First-principles data

At the rev-vdW-DF2 level, PtAgRu6 (P4/mmm) (on the lattice of PtAgCu6) shows a mean density of states in a window of roughly ±0.2 eV centred on EF of 1.090 states/eV per atom. At the Hartree-Fock level, SrZnBiF (P4/nmm) (+0.5% biaxial strain in the (001) plane) shows an energy difference ΔE with respect to the unstrained lattice of 0.460 meV per atom and an average in-plane stress (tensile positive) of 0.565 GPa. At the r²SCAN level, Ga5Al2Sb7 (I-4m2) (-1.2% uniaxial strain along [001]) shows a conduction-band effective mass of 0.05 m₀. According to PET-OMAD-S (machine-learned potential), BaZnCdGa2 (Imm2) (on the lattice of BaZnInGa2) has a Voigt–Reuss–Hill shear modulus of 24.21 GPa, a Young's modulus (Voigt–Reuss–Hill average) of 61.57 GPa, a Poisson's ratio from the Hill-averaged bulk and shear moduli of 0.272, an aggregate compressional wave velocity VP of 3.430 km s⁻¹, an isotropic aggregate VS of 1.920 km s⁻¹ and an elastic-constant Debye temperature TD of 223.8 K.